BiSb₅Se₄S₂Te₃ [P1] was studied in HSE06+D3, where its formation energy referenced to the P1̄ phases of Bi₆Se₄S₂Te₃ and Sb₆Se₄S₂Te₃ equals -0.102 meV per atom.